Calculated properties

[DFT-r2SCAN] N on O's site in amorphous InGaZnO4 (cooled at 270 K/ps), at an O site originally bonded to Zn at 1.89 Å, Zn at 1.95 Å, Zn at 2.10 Å, In at 2.17 Å (remark: a learned potential made the glass; not checked against measurements, and a related check on crystals missed; the RPA puts such levels lower in energy; one site in one model): E_CBM - E(+/-) = 0.80 eV